Calculated properties

Crystal & Symmetry & System & Theory & Surface energy [J/m²] \\
\hline
TiTc$_2$Si & No. 225 & (100) facet & r²SCAN & 2.33 \\
Ti$_{14}$Nb$_5$O$_4$N$_{17}$ & No. 2 & (3$\bar{1}$2) facet & r²SCAN & 1.37 \\
CoGaAl2O6 & Pc & (010) surface, no spin & r²SCAN & 2.00 \\
Ga4AsPS3 & Pca21 & (100) surface & r2SCAN+rVV10 & 0.62 \\